orthorhombic RbSc2F7 (#65); DFT (r2SCAN); shear modulus (Hill average): 42.94 GPa; Young's modulus (Hill average): 110.2 GPa; Poisson's ratio (Hill average): 0.283; longitudinal speed of sound in a polycrystal: 6.310 km/s; transverse speed of sound in a polycrystal: 3.473 km/s; elastic Debye temperature: 473.9 K